DFT results

| crystal | symmetry | system | method | length of the defect's F-Si bond [angstrom] | total magnetic moment (spin contribution) [μ_B] |
|---|---|---|---|---|---|
| 4H-SiC | P63mc | F on C's site next to Sc on Si's site, 4H polytype, charge -1, C1 symmetry | r2SCAN | 1.608 | 1 |